DFT results

formula, space group, system, experiment, theory, result
NbWMo2, Fm-3m, -, -, LDA, DOS within ~0.2 eV of EF 0.493 states/eV per atom; mean carrier speed at the Fermi energy 6.918 10⁵ m/s
AlB2-type NbB2, P6/mmm, -, Young's modulus = 630 GPa, PBEsol, DOS within ~0.2 eV of EF 0.338 states/eV per atom; mean carrier speed at the Fermi energy 8.254 10⁵ m/s; GH 222.5 GPa; polycrystalline Young's modulus (Hill) 536.3 GPa; elastic stiffness c11 627.7 GPa; elastic stiffness c12 118.0 GPa
TiAl2, Cmcm, on the lattice of TiSi2, -, LDA, DOS within ~0.2 eV of EF 0.524 states/eV per atom
TiAl3-type NbGa3, -, -, -, r2SCAN, "DOS within ~0.2 eV of EF 0.138 states/eV per atom; orientationally averaged unscreened plasma frequency 2.136 eV; basal-plane Drude plasma energy ħω_p 2.070 eV; Drude plasma frequency for light polarized along c 2.263 eV; bulk resistivity × MFP, directional mean 52.22 10⁻¹⁶ Ω m²; basal-plane resistivity scaling figure of merit (ρ0λ) 59.00 10⁻¹⁶ Ω m²"